r2SCAN meta-GGA run on orthorhombic rubidium palladium gold oxide Rb3PdAuO4 (Cmcm) finished: E_f = -1.10 eV per atom
r2SCAN meta-GGA run on hexagonal scandium titanium nitride ScTi2N3 (P63/mmc) finished: E_f = -1.95 eV per atom